Computed values

At the RPBE//rev-vdW-DF2 level, the reaction Mo((CH3)3CN)2(N(CH3)2)2* → Mo((CH3)3CN)(N(CH3)2)2* + (CH3)3CN* on Mo(110) precovered with 1.1 (CH3)3CN per nm² (1.75 nm² cell) (remark: an adsorbed state may be short-lived; only an estimate, as no saddle converged; the reactant is unbound in this method, so this means little) shows an activation barrier from the adsorbed reactant of 0.60 eV.

At the optB88-vdW//rev-vdW-DF2 level, the loss of one H atom from adsorbed CH3C(C)CCH3 to the Ru(0001) surface, leaving CH3C(C)CCH2* and H* (remark: the same calculation in rev-vdW-DF2 missed its lab check) shows an activation barrier from the adsorbed reactant of 0.41 eV.

At the r2SCAN+rVV10//rev-vdW-DF2 level, the reaction Rh(EtCp)(CO)2* → Rh(EtCp)(CO)* + CO* on Rh(111) (remark: the same calculation in rev-vdW-DF2 missed its lab check; it probably has a faster way to split; the slab's lower magnetic state isn't used) shows an activation barrier from the adsorbed reactant of 0.02 eV and an energy of the transition state relative to the gas-phase reactant of -3.87 eV.

At the RPBE//rev-vdW-DF2 level, cleavage of bromine from surface-bound SiBrN(CH3)2, with SiN(CH3)2 and Br both staying adsorbed, on C54-TiSi2(111) terminated by silicon shows an activation barrier from the adsorbed reactant of 0.30 eV.

According to optB88-vdW//rev-vdW-DF2, the reaction SiHI2* → SiHI* + I* on Si-terminated tetragonal MoSi2(112) (remark: the same calculation in rev-vdW-DF2 missed its lab check) has an activation barrier from the adsorbed reactant of 0.15 eV.

According to RPBE//rev-vdW-DF2, scission of surface-bound Ti(HI)NI into surface-bound TiNI and HI on the N/Ti termination of TiN(100) has an activation barrier from the adsorbed reactant of 0.42 eV.

According to RPBE//rev-vdW-DF2, the loss of one H atom from adsorbed CH3CHC(O)CHCHCHCH to the Ir(111) surface, leaving CH3CHC(O)CHCHCHC* and H* has an activation barrier from the adsorbed reactant of 0.57 eV.